Formula & Space group & Method & Formation energy [eV/atom] \\
\hline
Ag3NSeO3 & R3c & r2SCAN+rVV10 & -0.1 \\
TiSn₉O₂₀ & C2/m & r²SCAN & -2.0 \\
Y₃SnSe₂ & C2/c & r²SCAN & -1.7 \\
C14 HfAl₂ & P6₃/mmc & r²SCAN & -0.5 \\